4H-silicon carbide, complex formed by a vanadium dopant on a silicon site and a scandium dopant on a silicon site, 4H polytype, charge -1, spin 1/2, on the quasi-cubic site of Si and the quasi-cubic site of Si, about C1 symmetry, nucleus: Sc with 4 C at 2.10 to 2.14 Å, part of the defect, 3.09 Å from the atom with the most spin / hybrid DFT (HSE06) (remark: not checked against measurements) / quadrupole coupling eQVzz/h of ⁴⁵Sc -7.80 MHz / field-gradient asymmetry η 0.32
hafnon (hafnium silicate), complex formed by an oxygen monovacancy and a titanium dopant on a hafnium site, charge +1, spin 1/2, about Cs symmetry, nucleus: Si with 4 O at 1.62 to 1.63 Å, 3.46 Å from the atom with the most spin / DD-PBE0 on HSE06 geometries (remark: the isotropic part lacks core polarization) / isotropic ²⁹Si hyperfine coupling a -5.45 MHz / axial ²⁹Si hyperfine coupling b (A∥ = a + 2b) -0.68 MHz
sapphire (alumina), complex formed by a germanium dopant on an aluminum site and a fluorine dopant on an oxygen site, charge -1, spin 1/2, about C1 symmetry, nucleus: Al with 6 O at 1.87 to 2.03 Å, 3.03 Å from the atom with the most spin / DD-PBE0 on HSE06 geometries (remark: this charge is never the stable one) / quadrupole coupling eQVzz/h of ²⁷Al 3.34 MHz / net spin on the atom (in its Voronoi cell) 0.044 electrons
amorphous mixed oxide of indium, gallium and zinc in the atomic proportions 2:3:1, Zn atom (neighbours O at 1.91, 1.97, 2.01 and 2.05 Å; nearest metal Ga at 2.85 Å; 1.71 Å from the defect) at an O vacancy (charge +2; the missing O was bonded to 1 In, 1 Ga and 1 Zn; nearest metals Zn at 1.7 Å, Ga at 1.9 Å, In at 2.3 Å, Ga at 3.5 Å and Ga at 3.8 Å) / LAK on r2SCAN geometries (remark: such values missed their lab check; a learned potential made the glass) / quadrupole coupling C_Q of ⁶⁷Zn -25.2 MHz / field-gradient asymmetry η 0.58